Formula & Symmetry & Case & Method & Remark & Result \\
\hline
tetragonal MgHgSn$_2$As$_4$ & No. 82 & - & revTPSS & doubtful: the k-points may have missed a band edge, or a crossing of bands & calculated gap between filled and empty levels 0.031 eV \\
MgTiIrAl & F-43m & (110) surface, 13.1 Å film & LDA & doubtful: it includes the strain energy of another functional's geometry & surface energy 2.04 J/m2 \\
trigonal Mg$_3$MnN$_3$ & No. 147 & - & PBEsol+SOC & - & calculated widest gap near the Fermi level 0.453 eV; calculated gap between filled and empty levels 0.453 eV \\
Be8PO7 & Cm & far pair & TPSS & doubtful: the run may have ended in a false, metastable or unconverged electronic or spin state & net spin moment of the cell 0.483 μB; largest spin moment on one atom 0.092 μB \\
Sn4S5 & I4/m & (001) surface, 5.5 Å film & PBEsol & - & mean distance to the nearest neighbour 2.581 Å; distance between the film's outermost nuclei 3.217 Å; shortest distance between two atoms 2.560 Å \\
rhombohedral Ga$_7$P$_6$As & No. 146 & neutral phosphorus vacancy defect (VP) (site 2 of 2), 28-atom supercell, referenced to the pure elements & HSE06 & doubtful: it includes the strain energy of another functional's geometry & defect formation energy 4.10 eV \\
Ga7P2As4Sb & R3m & Pb substituting for Ga (site 3 of 7), 1 in 21 & rev-vdW-DF2 & doubtful & net spin moment of the cell 0.001 μB; largest spin moment on one atom 0.000 μB \\
rhombohedral CsCrSe$_2$ & No. 166 & antimony on the selenium site (SbSe), substitution level 1/14 & HSE06 & doubtful & calculated widest gap near the Fermi level 0.471 eV \\
tetragonal NbV$_5$W$_4$ & No. 123 & (101) surface, slab thickness = 12.0 Å & N12 & - & work function 3.63 eV \\
tetragonal ZrIrPt$_2$ & No. 123 & neutral platinum vacancy defect (VPt), 32-atom supercell, referenced to the pure elements & PBEsol & - & defect formation energy 2.71 eV \\
Nb4VIr5 & P4/mmm & (110) surface, 4.0 Å film & SevenNet-0 (machine-learned potential) & - & surface energy 1.69 J/m2 \\
B11 TiAu & No. 129 & bismuth on the titanium site (BiTi), substitution level 1/16 & r2SCAN & - & density of states within about 0.4 eV of the Fermi level 0.542 states/eV per atom \\
Ta4Re2MoIr & Pmmm & - & HSE06 & - & volume 16.2 Å³/atom \\
delta-Al$_3$Ni$_2$ & No. 164 & - & PBEsol & - & calculated band gap 0.00 eV \\
monoclinic Pb$_2$RuBiO$_6$ & No. 14 & (001) surface, slab thickness = 8.3 Å & LDA & not the ground state; doubtful: it includes the strain energy of another functional's geometry & surface energy 0.87 J/m2 \\
hexagonal NbAu$_2$ & No. 191 & sodium on the niobium site (NaNb), substitution level 1/9 & PBEsol & - & density of states within about 0.4 eV of the Fermi level 0.388 states/eV per atom \\
TiCo$_3$ & - & (0001) surface slab, ~8 Å thick, outermost Ti replaced by Mn & LDA & - & work function 5.06 eV \\
tetragonal ZrWO$_4$ & No. 141 & neutral zirconium-on-tungsten antisite defect (ZrW), supercell size: 24 atoms & r2SCAN+SOC & - & density of states within about 0.4 eV of the Fermi level 0.508 states/eV per atom \\
InSb$_2$Te$_4$ & - & two-dimensional structure & WC & - & work function 4.54 eV \\
FeGa & R-3m & Sn substituting for Ga (site 1 of 3), 1 in 13 & r2SCAN & - & density of states within about 0.4 eV of the Fermi level 0.487 states/eV per atom; spin polarisation near the Fermi level -59.08 %; net spin moment of the cell 29.14 μB; largest spin moment on one atom 2.550 μB \\
La2AuAl7 & P4mm & Ga substituting for Al (site 2 of 5), 1 in 28 & HSE06 & - & density of states within about 0.4 eV of the Fermi level 0.301 states/eV per atom \\
cubic RhCo$_3$ & No. 221 & - & PET-OMat-S (machine-learned potential) & without LO-TO splitting & top optical phonon 220 cm-1 \\
Y3Pd2 & P4/mbm & (100) surface, 15.4 Å film & MS-PBEl & - & density of states within about 0.2 eV of the Fermi level 0.948 states/eV per atom \\
BaAuZn2Si & I4mm & - & PBEsol & - & lowest optical phonon at the zone centre (negative if imaginary) 80.62 cm⁻¹ \\